Computed values

Sc3TiNi4 (P4/mmm) by r2SCAN => formation energy -0.44 eV/atom
Co2Sn13 (P-1) by r²SCAN+rVV10 => formation energy 0.09 eV/atom
orthorhombic Sm2Te3 (No. 62) by r2SCAN => formation energy -1.71 eV/atom
rhombohedral CaGeN (No. 166) by r2SCAN => formation energy -0.73 eV/atom
tetragonal Ba3In2O6 (No. 139) by r2SCAN => formation energy -2.42 eV/atom
Fe4CoAlB2 (I4/mcm) by r2SCAN => formation energy -0.12 eV/atom
CaMgF4 (P21/c) by r2SCAN => formation energy -4.01 eV/atom
monoclinic ordered CdSnAs1.5P0.5 (No. 5) by r2SCAN => formation energy -0.19 eV/atom
monoclinic Bi2P4O13 (No. 15) by r2SCAN => formation energy -2.15 eV/atom
monoclinic Hg6Tl2Te (No. 15) by r²SCAN+rVV10 => formation energy -0.07 eV/atom
Sr2Ca(PO4)2 (R-3m) by r2SCAN => formation energy -3.14 eV/atom
hexagonal Sc2InHf2N3 (No. 194) by r2SCAN => formation energy -1.65 eV/atom
Cd4ZnO5 (Cmc21) by HSE06 => formation energy -1.12 eV/atom
tetragonal Ca2ScPt7As3 (No. 119) by r2SCAN => formation energy -1.00 eV/atom
orthorhombic TiPt3Cu2 (No. 65) by r2SCAN => formation energy -0.62 eV/atom
Mn2Fe5Al (I4/mmm) by r2SCAN => formation energy -0.04 eV/atom
orthorhombic LiNb15N16 (No. 42) by r2SCAN => formation energy -1.29 eV/atom
BiFeO (P2/c) by r²SCAN+rVV10 => formation energy -0.74 eV/atom
Ga3Nb12AsO36 (Cm) by r²SCANh => formation energy -2.61 eV/atom
tetragonal ThCu4Al8 (No. 139) by r2SCAN => formation energy -0.30 eV/atom
epsilon carbide (Fe3C) by r2SCAN => formation energy 0.15 eV/atom [lab value: Fe3C (Pnma): formation enthalpy = 25.1 kJ/mol (298 K)]
cubic Pb (No. 225) by PBEsol => formation energy 0.00 eV/atom
orthorhombic ZnSiAsP (No. 24) by HSE06 => formation energy -0.32 eV/atom
Ga2AlN3 (Imm2) by HSE06 => formation energy -0.86 eV/atom